DFT results

Within r²SCAN+rVV10, $\mathrm{Ta_{Ge}}$ in triclinic ordered GeSe$_{0.75}$S$_{0.25}$ (P$\bar{1}$, #2) (at the 2i position of the ordered alloy, a site surrounded by 1 S and 2 Se atoms at 2.53 Å on average) (remark: the spin is unsure) is found to have a local magnetic moment on the Ta atom in charge state +2, within its PAW sphere of 0.61 μB, a local magnetic moment on the Ta atom in charge state +1, within its PAW sphere of 1.14 μB, a local magnetic moment on the Ta atom in charge state 0, within its PAW sphere of 1.42 μB, a local magnetic moment on the Ta atom in charge state -1, within its PAW sphere of 1.06 μB and a local magnetic moment on the Ta atom in charge state -2, within its PAW sphere of 0.56 μB.